Calculated properties

When an atomically thin sheet of NbWSe<sub>4</sub> (Cm) (1 layer thick) is calculated with r2SCAN+D3(BJ), the electronic density of states near the Fermi level (within about 0.2 eV) is 0.480 states/eV per atom. We ran optB88-vdW on the (100) surface of SnSb (I-4m2) (9.1 Å film) and found that its electronic density of states near the Fermi level (within about 0.2 eV) is 0.455 states/eV per atom. We ran vdW-DF-cx on the MnP-type WP (001) surface (Pnma) (12.5 Å slab) and found that its electronic density of states near the Fermi level (within about 0.2 eV) is 0.541 states/eV per atom. When VSe<sub>2</sub> (P-3m1) is calculated with PBE+D3(BJ), the electronic density of states near the Fermi level (within about 0.2 eV) is 0.649 states/eV per atom, the average Fermi velocity is 3.304 10⁵ m/s, the spin polarization ratio near the Fermi energy is -0.90 % and the maximum local spin moment is 0.476 Bohr magnetons. When a (0001)-oriented slab of TaGe<sub>2</sub> (about 9 Å thick, with silicon in place of the outermost germanium) is calculated with DFT (PBEsol), the electronic density of states near the Fermi level (within about 0.2 eV) is 0.775 states/eV per atom. We ran PBE+D3(BJ) on the (110) surface of LiAg2Cd (P4/mmm) (9.1 Å film) and found that its electronic density of states near the Fermi level (within about 0.2 eV) is 0.380 states/eV per atom. When the MnP-type RhGe (100) surface (8.5 Å slab) is calculated with optB88-vdW, the electronic density of states near the Fermi level (within about 0.2 eV) is 0.650 states/eV per atom. We ran DFT (r2SCAN) on VGeSi (F222) and found that its electronic density of states near the Fermi level (within about 0.2 eV) is 0.554 states/eV per atom. We ran r2SCAN+SOC on the WC-type TaC (11-20) surface (6.0 Å slab) and found that its electronic density of states near the Fermi level (within about 0.2 eV) is 0.470 states/eV per atom. We ran rVV10 on the (110) surface of Ru2GeSi (P4/mmm) (4.2 Å film) and found that its electronic density of states near the Fermi level (within about 0.2 eV) is 0.899 states/eV per atom. We ran DFT (PBEsol) on the (010) surface of PdNiSi2 (Pmc21) (17.8 Å film) and found that its electronic density of states near the Fermi level (within about 0.2 eV) is 0.417 states/eV per atom. When the BaNi<sub>2</sub>As<sub>2</sub> (001) surface (C2/m) (3.9 Å slab) is calculated with DFT (PBE), the electronic density of states near the Fermi level (within about 0.2 eV) is 0.494 states/eV per atom. When the Ta<sub>5</sub>VC<sub>6</sub> (100) surface (C2/m) (19.8 Å slab) is calculated with DFT-LDA, the electronic density of states near the Fermi level (within about 0.2 eV) is 0.314 states/eV per atom. We ran DFT (PBE) on the (110) surface of Heusler MnNi2Sb (Fm-3m) (6.3 Å film) and found that its electronic density of states near the Fermi level (within about 0.2 eV) is 0.706 states/eV per atom, its spin polarization ratio near the Fermi energy is -14.74 % and its maximum local spin moment is 3.707 Bohr magnetons. We ran DFT (r2SCAN) on the (10-10) surface of dhcp K (P63/mmc) (12.2 Å film) and found that its electronic density of states near the Fermi level (within about 0.2 eV) is 0.751 states/eV per atom. When the SnSi<sub>2</sub>CGe<sub>2</sub> (100) surface (Imm2) (5.8 Å slab) is calculated with DFT (PBE), the electronic density of states near the Fermi level (within about 0.2 eV) is 0.306 states/eV per atom.